First-principles data

## CaErIr2 (P4/mmm), (103) surface
DFT-r2SCAN results
surface energy: 1.5 J m-2

## R-3c Al2O3(01-12) on R-3c IrF3(01-12), fit 3
r²SCAN+rVV10 with HSE06 band edges results
band offset VBM(film) − VBM(substrate): -2.24 eV
band offset CBM(film) − CBM(substrate): 2.72 eV

## Pnma SnSe(100) on P3221 SiO2(10-10)
r²SCAN+rVV10 with HSE06 band edges results
band offset VBM(film) − VBM(substrate): 4.12 eV
band offset CBM(film) − CBM(substrate): -2.77 eV

## Ge2O6Pb (P-31m, trigonal)
DFT-r2SCAN results
shear modulus G: 98 GPa
Young's modulus: 251 GPa

## Hf2NTa (R-3m, rhombohedral), partner: Mg(0001), face: (0 0 1)
DFT-r2SCAN results
adhesion work on the Mg(0001) surface (r2SCAN meta-GGA): 2.82 J m-2
wetting ratio with the magnesium (0001) surface calculated using the r²SCAN meta-GGA: 2.31

## P63/mmc Mg(0001) on Pm-3m NdHg(110)
r²SCAN+rVV10 results
work of separation: 1.45 J m-2
shortest interatomic distance across the interface: 2.82 Å
Φ(film) − Φ(substrate): 0.369 eV

## Zr in Cu at 550 K
DFT-r2SCAN results
ΔG_seg (bulk → GB): -1.05 eV
lowest site segregation energy ΔE_seg: -1.22 eV
lattice volume expansion per solute atom: 11.8 Å³

## La2O7Th2 (R-3m, rhombohedral)
DFT-r2SCAN results
net magnetization: 0.0 μ_B/atom

## In0.1875Ga0.8125As0.0625Sb0.9375/Al0.8125Ga0.1875As0.0625Sb0.9375 heterostructure on a (001) GaSb substrate
HSE06+SOC results
band offset CBM(second layer) − CBM(first layer): 0.612 eV
band offset VBM(first layer) − VBM(second layer): 0.440 eV
calculated bandgap of the first layer: 0.380 eV
calculated bandgap of the second layer: 1.43 eV

## hexagonal CdS(10-10)/cubic LiH(100) heterointerface
r²SCAN+rVV10 with HSE06 band edges results
band offset VBM(film) − VBM(substrate): 0.0158 eV
band offset CBM(film) − CBM(substrate): -1.76 eV

## cubic LiI(100)/tetragonal AgGaS2(101) heterointerface
r²SCAN+rVV10 with HSE06 band edges results
band offset VBM(film) − VBM(substrate): -0.497 eV
band offset CBM(film) − CBM(substrate): 2.20 eV

## Er3Si5/CdSe(0001)
r²SCAN with HSE06 band edges results
remark: this method failed a lab check: a barrier's change between two contacts on one III–V crystal; this method failed a lab check: a barrier's change between two nitrides or other such compounds on Si or Ge; 4f levels left out
n-SBH: 0.207 eV
p-SBH: 1.21 eV

## β-Ga1.5Al0.5O3/β-In0.25Al0.75GaO3 heterostructure on a (001) β-Ga1.5Al0.5O3 substrate
a dielectric-dependent hybrid+SOC results
band offset CBM(second layer) − CBM(first layer): 0.0133 eV
calculated bandgap of the first layer: 5.55 eV
calculated bandgap of the second layer: 5.58 eV

## Zn on BAs(001)
r²SCAN with HSE06 band edges results
remark: this method failed a lab check: a barrier's change between two contacts on one III–V crystal; this method failed a lab check: a barrier's change between two nitrides or other such compounds on Si or Ge
n-SBH: 1.36 eV
p-SBH: 0.398 eV

## rhombohedral MgTiO3(01-12) grown on cubic GaP(110)
r²SCAN+rVV10 results
work of separation: 0.577 J m-2
shortest interatomic distance across the interface: 1.95 Å
dipole potential step across the interface: -1.00 eV

## tetragonal Ba2ZrS4(001)/rhombohedral NaLuS2(10-14) heterointerface
r²SCAN+rVV10 with HSE06 band edges results
band offset VBM(film) − VBM(substrate): -0.0834 eV
band offset CBM(film) − CBM(substrate): -1.97 eV

## cubic RhSi(110)/tetragonal SnO2(100) interface
r²SCAN+rVV10 with HSE06 band edges results
remark: this method failed a lab check: a barrier's change between two metals on one substrate
n-SBH: -0.368 eV
p-SBH: 3.22 eV

## TiVWB6 (P-6m2)
DFT-r2SCAN results
mass density: 7.69 g cm⁻³
formation energy ΔEcp relative to the most competing phases: 68 meV atom⁻¹
cohesive energy of the solid: 6.74 eV/atom
electronic DOS g(EF): 0.34 per eV per atom

## InN3OSn2 (R-3m, rhombohedral), (12-32) facet
DFT-r2SCAN results
remark: may be polar
surface energy: 1.5 J m-2

## tetragonal MgF2(101) grown on monoclinic Te2O5(001)
r²SCAN+rVV10 results
work of separation: 0.977 J m-2
shortest interatomic distance across the interface: 2.01 Å
dipole potential step across the interface: -0.00513 eV

## Fm-3m PbTe(100) on P4/nmm BaHBr(001)
r²SCAN+rVV10 with HSE06 band edges results
band offset VBM(film) − VBM(substrate): 1.78 eV
band offset CBM(film) − CBM(substrate): -1.91 eV

## 1L-InSe in contact with Al(100)
r²SCAN+rVV10 results
unrelaxed work of adhesion: 0.298 J m-2
interlayer distance: 3.31 Å
work function Φ of the contact: 4.40 eV
vacuum level change (sheet-covered minus bare surface): 0.0295 eV

## B6Mo5 (Cmmm, orthorhombic)
DFT-r2SCAN results
shear modulus G: 200 GPa
Young's modulus: 498 GPa

## MgNTi3 (Pm-3m, cubic)
DFT-r2SCAN results
ΔEf: -0.8 eV/atom